First-principles data

1. HgPd2Se3 (P-3m1, #164): r²SCAN+rVV10 mean absorption cross section per unit volume of a small sphere in water at wavelengths from 700 to 1350 nm 4.3 μm² per μm³, mean absorption cross section per unit volume of a small sphere in water at wavelengths from 400 to 700 nm 14.2 μm² per μm³
2. RhAu3Sn4 (P2/m, #10): r²SCAN+rVV10 mean absorption cross section per unit volume of a small sphere in water at wavelengths from 700 to 1350 nm 4.1 μm² per μm³, mean absorption cross section per unit volume of a small sphere in water at wavelengths from 400 to 700 nm 14.4 μm² per μm³
3. AuSb7Te (P3m1, #156): DFT (r2SCAN) mean absorption cross section per unit volume of a small sphere in water at wavelengths from 700 to 1350 nm 2.3 μm² per μm³, mean absorption cross section per unit volume of a small sphere in water at wavelengths from 400 to 700 nm 9.4 μm² per μm³
4. Ti2MoRu (Fm-3m, #225): DFT (r2SCAN) mean absorption cross section per unit volume of a small sphere in water at wavelengths from 700 to 1350 nm 5.5 μm² per μm³, mean absorption cross section per unit volume of a small sphere in water at wavelengths from 400 to 700 nm 9.8 μm² per μm³
5. YSb2Te (Cmcm, #63): DFT (r2SCAN) mean absorption cross section per unit volume of a small sphere in water at wavelengths from 700 to 1350 nm 4.5 μm² per μm³, mean absorption cross section per unit volume of a small sphere in water at wavelengths from 400 to 700 nm 13.1 μm² per μm³
6. Na3SrNiGe (P-3m1, #164): DFT (r2SCAN) mean absorption cross section per unit volume of a small sphere in water at wavelengths from 700 to 1350 nm 7.1 μm² per μm³, mean absorption cross section per unit volume of a small sphere in water at wavelengths from 400 to 700 nm 77.8 μm² per μm³
7. Y2C electride (R-3m): r²SCAN+rVV10 mean absorption cross section per unit volume of a small sphere in water at wavelengths from 700 to 1350 nm 8.8 μm² per μm³, mean absorption cross section per unit volume of a small sphere in water at wavelengths from 400 to 700 nm 18.6 μm² per μm³
8. LiPtSb (F-43m): DFT (r2SCAN) mean absorption cross section per unit volume of a small sphere in water at wavelengths from 700 to 1350 nm 2.2 μm² per μm³, mean absorption cross section per unit volume of a small sphere in water at wavelengths from 400 to 700 nm 47.2 μm² per μm³